Simulation summary

slab model of the tetragonal HfO2 (110) surface (P42/nmc, free-standing, 6 cation layers), indexed with a = 3.6 Å, b = 3.6 Å, c = 5.2 Å, 1 × (O → 2 Cl) per 26 Å² surface cell on each side | r²SCAN+rVV10 (remark: not checked against measurements; the film left that phase as it relaxed, and what it became depends on the search) | average cation–Cl bond length for surface Cl coordinated to 1 cation 2.38 angstrom | average Bader charge of surface Cl bonded to 1 cation -0.59 e | avg. bond length of surface Cl (CN = 2) 2.54 angstrom | mean net Bader charge of surface Cl coordinated to 2 metal atoms -0.67 e | avg. bond length of surface O (CN = 2) 1.92 angstrom | mean net Bader charge of surface O coordinated to 2 metal atoms -1.16 e